DFT results

Task: estimate the rev-vdW-DF2 result for Ir(C2H4)2(2,4-pentanedionate) adsorbed on Ir(111) with a precoverage of 5.6 NH per nm² (1.61 nm² cell, acac: acetylacetonate) (remark: the layer has a lower arrangement that the search missed; the search may have missed a lower arrangement of the layer).
Answer: shortest bond from adsorbate Ir to surface Ir 2.78 Å, shortest bond from adsorbate C to surface Ir 2.21 Å, shortest bond from adsorbate O to surface Ir 2.06 Å, longest Ir-C bond length within the adsorbate 2.16 Å, longest C-C bond length within the adsorbate 1.52 Å and longest Ir-O bond length within the adsorbate 2.23 Å